Computed values

Calculations on ordered CuMg$_{14}$In$_{0.5}$Al$_{0.5}$O$_{16}$ (Cmmm) with r²SCANh yield a net magnetization of 0.0 Bohr magnetons per atom.

Calculations on Sc$_{2}$Zr$_{3}$Ge$_{4}$ (Pnma) with r²SCAN (remark: the magnetic order is undecided) yield a net magnetization of 0.1 Bohr magnetons per atom.

Calculations on Pb2Te3 (C2/c) with r²SCAN+rVV10 yield an elongation of the equilibrium morphology of 1.29, a flatness of the minimum-surface-energy crystal shape of 1.029, a dominant facet family's share of the equilibrium crystal shape (ECS) area of 35 %, a ⟨γ⟩_Wulff of 0.35 J/m^2, an E$_{form}$ (5 nm NP) of -0.217 eV atom⁻¹ and a sphericity of the Wulff shape of 0.93.

With r²SCAN, we obtain for BaGaAlS$_{4}$ (P4/nbm) a net magnetization of 0.0 Bohr magnetons per atom.